Simulation summary

With r2SCAN+rVV10, we obtain for Cs2NaP (cesium sodium phosphide) (space group P6_3/mmc) a volumetric mass density of 3.56 g/cm³ and an atomization energy per atom of 1.95 eV per atom.